First-principles data

[optB88-vdW] triclinic ordered AuSI₀.₇₅Br₀.₂₅ [P1]: mixing enthalpy with respect to P-1 AuSBr and P-1 AuSI = 0.831 meV/atom
[optB88-vdW] Au2S2IBr [P1]: mixing enthalpy with respect to P-1 AuSBr and P-1 AuSI = -2.534 meV/atom